We ran PET-OMat-S (machine-learned potential) on SrZrSeO6 [P312] and found that its second-order elastic constant C$_{44}$ is 35.75 GPa, its VRH Poisson's ratio is 0.291, its longitudinal acoustic velocity (polycrystalline average) is 5.720 km s⁻¹, its transverse elastic wave velocity in the polycrystal is 3.107 km s⁻¹ and its Debye temperature derived from elastic moduli is 424.0 K. We ran PBEsol on CaPdBN [No. 129] and found that its second-order elastic constant C$_{44}$ is 62.46 GPa, its VRH Poisson's ratio is 0.271, its longitudinal acoustic velocity (polycrystalline average) is 6.526 km s⁻¹, its transverse elastic wave velocity in the polycrystal is 3.657 km s⁻¹ and its Debye temperature derived from elastic moduli is 512.7 K. When Cd$_2$Be$_2$SeTe$_3$ [No. 156] is calculated with SevenNet-l3i5 (machine-learned potential), the second-order elastic constant C$_{44}$ is 14.13 GPa, the VRH Poisson's ratio is 0.425, the longitudinal acoustic velocity (polycrystalline average) is 3.098 km s⁻¹, the transverse elastic wave velocity in the polycrystal is 1.121 km s⁻¹ and the Debye temperature derived from elastic moduli is 124.9 K. When FeCo$_4$Al$_5$ [No. 123] is calculated with PET-OMat-S (machine-learned potential), the second-order elastic constant C$_{44}$ is 139.6 GPa, the VRH Poisson's ratio is 0.246, the longitudinal acoustic velocity (polycrystalline average) is 7.232 km s⁻¹, the transverse elastic wave velocity in the polycrystal is 4.199 km s⁻¹ and the Debye temperature derived from elastic moduli is 612.3 K. We ran HSE06 on NbRu$_2$Zn [No. 225] and found that its second-order elastic constant C$_{44}$ is 115.9 GPa, its VRH Poisson's ratio is 0.320, its longitudinal acoustic velocity (polycrystalline average) is 5.995 km s⁻¹, its transverse elastic wave velocity in the polycrystal is 3.085 km s⁻¹ and its Debye temperature derived from elastic moduli is 423.0 K. We ran PET-MAD-S 1.6 (machine-learned potential) on BiSb [No. 160] and found that its second-order elastic constant C$_{44}$ is 21.75 GPa, its VRH Poisson's ratio is 0.235, its longitudinal acoustic velocity (polycrystalline average) is 2.696 km s⁻¹, its transverse elastic wave velocity in the polycrystal is 1.587 km s⁻¹ and its Debye temperature derived from elastic moduli is 161.1 K. When Hf$_2$Co$_2$Pt [No. 127] is calculated with PET-OMat-S (machine-learned potential), the second-order elastic constant C$_{44}$ is 65.56 GPa, the VRH Poisson's ratio is 0.372, the longitudinal acoustic velocity (polycrystalline average) is 4.122 km s⁻¹, the transverse elastic wave velocity in the polycrystal is 1.863 km s⁻¹ and the Debye temperature derived from elastic moduli is 250.8 K. When Y6In3O2 [I4/mmm] is calculated with MACE-MPA-0 (machine-learned potential), the second-order elastic constant C$_{44}$ is 23.02 GPa, the VRH Poisson's ratio is 0.277, the longitudinal acoustic velocity (polycrystalline average) is 4.169 km s⁻¹, the transverse elastic wave velocity in the polycrystal is 2.316 km s⁻¹ and the Debye temperature derived from elastic moduli is 263.4 K. When Y$_2$Zn$_2$Tl [No. 127] is calculated with r2SCAN, the second-order elastic constant C$_{44}$ is 54.00 GPa, the VRH Poisson's ratio is 0.277, the longitudinal acoustic velocity (polycrystalline average) is 3.929 km s⁻¹, the transverse elastic wave velocity in the polycrystal is 2.183 km s⁻¹ and the Debye temperature derived from elastic moduli is 255.1 K. We ran MACE-MPA-0 (machine-learned potential) on Sr$_2$Au$_2$PAs [No. 187] and found that its second-order elastic constant C$_{44}$ is 27.59 GPa, its VRH Poisson's ratio is 0.262, its longitudinal acoustic velocity (polycrystalline average) is 3.586 km s⁻¹, its transverse elastic wave velocity in the polycrystal is 2.036 km s⁻¹ and its Debye temperature derived from elastic moduli is 232.5 K. We ran PET-OMat-S+D3(BJ) (machine-learned potential) on MgCu$_2$TiTe$_4$ [No. 121] and found that its second-order elastic constant C$_{44}$ is 11.30 GPa, its VRH Poisson's ratio is 0.414, its longitudinal acoustic velocity (polycrystalline average) is 3.549 km s⁻¹, its transverse elastic wave velocity in the polycrystal is 1.361 km s⁻¹ and its Debye temperature derived from elastic moduli is 151.4 K. When Ta3Cu2 [I4/mmm] is calculated with MACE-MPA-0 (machine-learned potential), the second-order elastic constant C$_{44}$ is 60.32 GPa, the VRH Poisson's ratio is 0.371, the longitudinal acoustic velocity (polycrystalline average) is 4.447 km s⁻¹, the transverse elastic wave velocity in the polycrystal is 2.010 km s⁻¹ and the Debye temperature derived from elastic moduli is 268.5 K. When Ta$_5$Mn$_4$Fe [No. 123] is calculated with PET-OMat-S (machine-learned potential), the second-order elastic constant C$_{44}$ is 82.82 GPa, the VRH Poisson's ratio is 0.305, the longitudinal acoustic velocity (polycrystalline average) is 5.116 km s⁻¹, the transverse elastic wave velocity in the polycrystal is 2.709 km s⁻¹ and the Debye temperature derived from elastic moduli is 371.0 K. When La$_2$PdZnAs$_2$O$_2$ [No. 115] is calculated with MACE-MPA-0 (machine-learned potential), the second-order elastic constant C$_{44}$ is 29.33 GPa, the VRH Poisson's ratio is 0.330, the longitudinal acoustic velocity (polycrystalline average) is 4.248 km s⁻¹, the transverse elastic wave velocity in the polycrystal is 2.142 km s⁻¹ and the Debye temperature derived from elastic moduli is 270.6 K. We ran SevenNet-l3i5 (machine-learned potential) on HfZrTi$_2$Fe$_2$Ru$_2$ [No. 115] and found that its second-order elastic constant C$_{44}$ is 30.97 GPa, its VRH Poisson's ratio is 0.413, its longitudinal acoustic velocity (polycrystalline average) is 5.046 km s⁻¹, its transverse elastic wave velocity in the polycrystal is 1.938 km s⁻¹ and its Debye temperature derived from elastic moduli is 263.0 K. We ran PET-OMAD-S (machine-learned potential) on CsAgO [I4/mmm] and found that its second-order elastic constant C$_{44}$ is 5.91 GPa, its VRH Poisson's ratio is 0.333, its longitudinal acoustic velocity (polycrystalline average) is 2.692 km s⁻¹, its transverse elastic wave velocity in the polycrystal is 1.347 km s⁻¹ and its Debye temperature derived from elastic moduli is 151.6 K.